When amorphous Mo52Ta26Si22 is calculated with r2SCAN meta-GGA (remark: a learned potential made the glass), the ρ_KG(300 K) is 158 micro-ohm cm.
When amorphous Ta58Y37Hf5 oxide is calculated with r2SCAN with HSE06's shift (remark: a learned potential made the glass), the calculated optical band gap (Tauc) is 4.996 eV and the RI at 633 nm is 2.049.
When amorphous Si74Y15Ca11 oxynitride with 48% N is calculated with r2SCAN+rVV10 (remark: a learned potential made the glass), the ion-clamped dielectric constant is 3.45 and the static relative permittivity is 9.59.
When amorphous Te0.63Sb0.37 is calculated with r2SCAN+rVV10 (remark: a learned potential made the glass), the ion-clamped dielectric constant is 20.5 and the static relative permittivity is 64.7.
When amorphous W61Si17Zr13Ti9 is calculated with r2SCAN meta-GGA (remark: a learned potential made the glass), the harmonic phonon specific heat at 500 K is 0.182 J/(g K) and the harmonic phonon specific heat at 600 K is 0.184 J/(g K).
When amorphous Si0.54Al0.33Ca0.13O1.7 is calculated with r2SCAN+rVV10 (remark: a learned potential made the glass; the cells have voids), the mean Born effective charge of aluminum is 2.65 e, the mean Born effective charge of calcium is 2.33 e, the mean Born effective charge of oxygen is -1.68 e and the mean Born effective charge of silicon is 3.12 e.
When electrons trapped by the film itself in amorphous O-W (25 at.% W, balance O) (site-to-site average) is calculated with HSE06 hybrid DFT (remark: this method failed its lab check; a learned potential made the glass), the (0/-) thermodynamic transition level above the valence band edge is 3.38 eV, the (0/-) thermodynamic transition level below the conduction band edge is 0.39 eV, the (0/2-) thermodynamic transition level above the valence band edge is 3.60 eV and the (0/2-) thermodynamic transition level below the conduction band edge is 0.17 eV.
When amorphous silicon aluminum oxynitride (Al/(Si+Al) = 0.43, N/(N+O) = 0.4) is calculated with r2SCAN with HSE06's shift (remark: a learned potential made the glass), the calculated optical band gap (Tauc) is 5.199 eV and the RI at 633 nm is 1.761.